DFT results

compound, symmetry, case, functional, remark, result, measured
Y2Sc4InN7, Imm2, -, HSE06, -, calculated largest energy gap near the Fermi level 1.419 eV; calculated HOMO-LUMO energy gap ΔE_HL 1.419 eV, -
Pr2Pt2In, P4/mbm, -, PET-OMat-S (machine-learned potential), -, shear modulus (VRH average) 28.64 GPa; VRH Young's modulus 77.28 GPa; elastic stiffness constant C11 107.3 GPa; elastic stiffness constant C12 77.25 GPa; elastic stiffness constant C13 68.97 GPa; elastic stiffness constant C33 123.2 GPa, -
CoNi3Pt2, Cm, "(010) slab, 6.6 Å film", r²SCAN+rVV10, -, E_vac − E_F 4.69 eV, -
BiCuSeTe, R-3m, -, HSE06+D3, -, lattice parameter a 4.224 Å; c 41.66 Å; density 7.416 g/cm3; mean NN distance 2.720 Å; average interlayer distance d 13.88 Å, -
ordered Hg0.5Zn0.5Te, P2, "Au incorporated on the Hg sublattice (AuHg) (site 1 of 2), 1 in 6", r2SCAN, -, calculated largest energy gap near the Fermi level 0.448 eV; calculated HOMO-LUMO energy gap ΔE_HL 0.000 eV, -
CGe7Si5Sn3, Cm, "neutral Si vacancy (VSi) (site 3 of 5), 48-atom cell", LDA, -, density of states within about 0.4 eV of the Fermi energy 0.171 states/eV per atom, -
Cd6Se5Te, Pm, "As substituting for Se (site 3 of 5), 1 in 10", HSE06, doubtful, calculated largest energy gap near the Fermi level 0.739 eV; cell spin magnetic moment 0.000 Bohr magnetons; largest on-site spin moment 0.000 Bohr magnetons, -
Cd5S3Se2, Cm, "(010) surface, 8.4 Å film", Stillinger-Weber (force field), -, γ_surf 0.85 J m-2, -
Br2Cr, P4_2/mnm, "(001) slab, 9.4 Å film", r²SCAN+rVV10, -, net spin moment 1.33 μB/atom, -
H6LiRb2Rh, P-3m1, -, LDA, -, calculated E_gap 3.04 eV, -
ordered Hf0.4Zr0.4Ti0.2N, I4mm, "(110) slab, 6.7 Å film", r2SCAN, -, density of states within about 0.2 eV of the Fermi energy 0.359 states/eV per atom, -
BaPtSi3, I4mm, "(100) surface, 11.0 Å film", HISS, -, calculated E_gap 0.00 eV, "bulk BaPtSi3 (BaNiSn3 type, I4mm): band gap = 0 eV (a metal, no gap)"
orthorhombic AgCNS, Pnnm, "Te substituting for S, 1 in 8", PET-OMat-S (machine-learned potential), -, ΔE_sub 0.69 eV, -
Ti7VC2N6, P1, "neutral Ti vacancy (site 6 of 7), 32-atom cell, from the pure elements", LDA, doubtful: it includes the strain energy of another functional's geometry, formation energy 6.09 eV, -
MgZnGa, C2/m, "(110) surface, 11.1 Å film", PBEsol, -, E_vac − E_F 4.41 eV, -
sillimanite (Al2SiO5), Pnma, "As substituting for Si, 1 in 4", AM05, -, cell spin magnetic moment 0.999 Bohr magnetons; largest on-site spin moment 0.233 Bohr magnetons, -
Ba2Pt2Al, R-3m, "(10-10) surface, 6.3 Å film", HSE06, -, density of states within about 0.2 eV of the Fermi energy 0.515 states/eV per atom, -
O2SrTl2, R-3m, "In incorporated on the Tl sublattice (InTl), 1 in 14", r²SCAN+D3(BJ), -, lattice parameter a 3.597 Å; c 27.50 Å; mean dopant-site bond length (CN = 3) 2.342 Å; relative change in volume per atom -0.618 %, -
CdCo2F6, P-31m, -, HSE06, -, calculated E_gap 3.81 eV, -
Ni4Sn2Sr, -, "(101) thin film, about 8 Å thick, with Pd for the outermost Ni", HISS, -, density of states within about 0.2 eV of the Fermi energy 0.361 states/eV per atom, -
C4SiTaTi6, P-6m2, "Sc incorporated on the Ta sublattice (ScTa), 1 in 4", HSE03, -, density of states within about 0.4 eV of the Fermi energy 0.365 states/eV per atom, -
PPdSr, Amm2, -, HSE06, -, density of states within about 0.4 eV of the Fermi energy 0.391 states/eV per atom; shear modulus (VRH average) 35.87 GPa; VRH Young's modulus 93.46 GPa; highest phonon frequency at q = 0 for the cell used in the calculation 307.4 cm^-1; Poisson's ratio from the Hill-averaged bulk and shear moduli 0.303; v_L (polycrystal) 4.736 km/s, -
Hf4Ti2Si3Ge, Amm2, -, SCAN+rVV10, -, ΔE_f -0.80 eV/atom, -
Cd2OS, I-42d, "(110) surface, 3.9 Å film", PBEsol, doubtful: this method may have relaxed the cell to another structure than the given one, VBM depth below vacuum 6.00 eV, -
Ru2BiO6, P-31m, "neutral Ru vacancy, 27-atom cell", AM05, -, density of states within about 0.4 eV of the Fermi energy 0.643 states/eV per atom, -
Ni2PtRuSi8, P-1, "neutral antisite Ni on the Si sublattice (NiSi) (next to 3 Ni, 1 Ru and 6 Si), 36-atom cell, from the pure elements", PBEsol, -, formation energy 0.11 eV, -
V4Ru4Ni5, I4/m, -, PET-OMat-S (machine-learned potential), without LO-TO splitting, highest optical phonon frequency at Γ 269 cm^-1, -
AgLaPb, P6_3mc, "(11-20) slab, 4.9 Å film", HISS+SOC, -, VBM depth below vacuum 3.93 eV, -
Cu3Ga4GeSr2, P-4m2, "Si incorporated on the Ga sublattice (SiGa) (site 1 of 3), 25% Si", SCAN+rVV10, -, density of states within about 0.4 eV of the Fermi energy 0.307 states/eV per atom, -
Ni2RuW, P4/mmm, "Ir incorporated on the Ru sublattice (IrRu), 1 in 8", r2SCAN, -, lattice parameter a 3.640 Å; c 3.780 Å; mean dopant-site bond length (CN = 12) 2.613 Å; relative change in volume per atom 0.251 %, -
ZrNi2Si, -, "(10-10) film, about 10 Å thick (on the ordered crystal's own axes), with Pt for the outermost Ni", PBEsol, -, E_vac − E_F 4.13 eV, -
As2HfNi, P4/nmm, "(100) slab, 5.7 Å film", PBEsol, -, density of states within about 0.2 eV of the Fermi energy 0.612 states/eV per atom, -